Calculated properties

Task: estimate the DFT (r2SCAN) result for the 121Sb Mössbauer resonance in Li₃Mg₂SbO₆ in C2/m.
Answer: Sb Mössbauer isomer shift with respect to InSb 8.00 mm/s, Sb quadrupole coupling constant -1.16 mm/s, EFG V_zz (Sb) 2.64 ×10²¹ V/m² and asymmetry parameter of the electric field gradient at Sb 0.56